rhombohedral magnesium titanium fluoride MgTiF6 [R-3, no. 148]
functional: r2SCAN + spin-orbit coupling
SOC-corrected r2SCAN band gap: 5.33 eV

orthorhombic NaYSiO4 [Pnma, no. 62]
functional: r2SCAN + spin-orbit coupling
SOC-corrected r2SCAN band gap: 4.98 eV

trigonal sodium thallium titanium chloride NaTlTiCl6 [P312, no. 149]
functional: r2SCAN + spin-orbit coupling
SOC-corrected r2SCAN band gap: 1.64 eV

monoclinic K4UO2(CO3)3 [C2/c, no. 15]
functional: r2SCAN + spin-orbit coupling
SOC-corrected r2SCAN band gap: 2.37 eV

BiCuZrS4 [Imma]
functional: r2SCAN + spin-orbit coupling
SOC-corrected r2SCAN band gap: 0.38 eV

rhombohedral barium silver bismuth oxide Ba3AgBiO6 [R-3c, no. 167]
functional: r2SCAN + spin-orbit coupling
SOC-corrected r2SCAN band gap: 1.70 eV

monoclinic rubidium sodium titanium oxide Rb3NaTiO4 [P21/c, no. 14]
functional: r2SCAN + spin-orbit coupling
SOC-corrected r2SCAN band gap: 4.00 eV

monoclinic C11H10O5 [P21, no. 4]
functional: r2SCAN + spin-orbit coupling
SOC-corrected r2SCAN band gap: 3.44 eV

langasite-type La3Zn3Ge2SbO14
functional: r2SCAN + spin-orbit coupling
SOC-corrected r2SCAN band gap: 3.55 eV

tetragonal cobalt platinum tantalum oxide CoPtTaO6 [P42nm, no. 102]
functional: r2SCAN + spin-orbit coupling
SOC-corrected r2SCAN band gap: 0.95 eV

triclinic C11H13CrNO5S [P-1, no. 2]
functional: r2SCAN + spin-orbit coupling
SOC-corrected r2SCAN band gap: 2.29 eV

monoclinic C11H13BrO2Se [Cc, no. 9]
functional: r2SCAN + spin-orbit coupling
SOC-corrected r2SCAN band gap: 2.96 eV

monoclinic radium phosphide RaP3 [C2/m, no. 12]
functional: r2SCAN + spin-orbit coupling
SOC-corrected r2SCAN band gap: 0.89 eV

triclinic TlSbH2Cl8 [P-1, no. 2]
functional: r2SCAN + spin-orbit coupling
SOC-corrected r2SCAN band gap: 2.45 eV

Cu2GaAlSe4 [I-42m]
functional: r2SCAN + spin-orbit coupling
SOC-corrected r2SCAN band gap: 0.59 eV
observed: CuAl0.5Ga0.5Se2 (alloy): band gap = 2.21 eV (single crystal, 10 K, from A exciton series, wavelength-modulated reflectivity)

triclinic potassium cadmium antimonide K11Cd2Sb5 [P-1, no. 2]
functional: r2SCAN + spin-orbit coupling
SOC-corrected r2SCAN band gap: 0.96 eV

Fr2LiLuI6 [Fm-3m]
functional: r2SCAN + spin-orbit coupling
SOC-corrected r2SCAN band gap: 3.45 eV

rhombohedral radium thorium phosphide RaThP2 [R-3m, no. 166]
functional: r2SCAN + spin-orbit coupling
SOC-corrected r2SCAN band gap: 0.57 eV

CsKNaF3 [P21/m]
functional: r2SCAN + spin-orbit coupling
SOC-corrected r2SCAN band gap: 6.46 eV

NaPbP3O9 [P-1]
functional: r2SCAN + spin-orbit coupling
SOC-corrected r2SCAN band gap: 4.75 eV

orthorhombic CsCdHSe2 [Cmme, no. 67]
functional: r2SCAN + spin-orbit coupling
SOC-corrected r2SCAN band gap: 2.55 eV

triclinic Bi3Te2Cl10 [P-1, no. 2]
functional: r2SCAN + spin-orbit coupling
SOC-corrected r2SCAN band gap: 1.40 eV

monoclinic Tl2HfI2Cl4 [C2/m, no. 12]
functional: r2SCAN + spin-orbit coupling
SOC-corrected r2SCAN band gap: 2.94 eV

monoclinic lead hafnium bromide PbHfBr6 [C2/m, no. 12]
functional: r2SCAN + spin-orbit coupling
SOC-corrected r2SCAN band gap: 2.72 eV

triclinic bismuth tantalum oxide Bi7Ta3O18 [P1, no. 1]
functional: r2SCAN + spin-orbit coupling
SOC-corrected r2SCAN band gap: 2.67 eV

rhombohedral lithium tantalum oxide Li2Ta4O11 [R-3c, no. 167]
functional: r2SCAN + spin-orbit coupling
SOC-corrected r2SCAN band gap: 3.85 eV

tetragonal cesium silver iodide CsAgI2 [I4/mcm, no. 140]
functional: r2SCAN + spin-orbit coupling
SOC-corrected r2SCAN band gap: 2.95 eV

triclinic C15H19N [P-1, no. 2]
functional: r2SCAN + spin-orbit coupling
SOC-corrected r2SCAN band gap: 3.72 eV

rhombohedral magnesium indium nitride MgIn2N2 [R-3m, no. 166]
functional: r2SCAN + spin-orbit coupling
SOC-corrected r2SCAN band gap: 0.58 eV

triclinic C26H36N2O6P2 [P-1, no. 2]
functional: r2SCAN + spin-orbit coupling
SOC-corrected r2SCAN band gap: 4.58 eV

monoclinic CdTcO4Cl [C2/m, no. 12]
functional: r2SCAN + spin-orbit coupling
SOC-corrected r2SCAN band gap: 2.66 eV

C6H7NO6S2 [P-1]
functional: r2SCAN + spin-orbit coupling
SOC-corrected r2SCAN band gap: 4.15 eV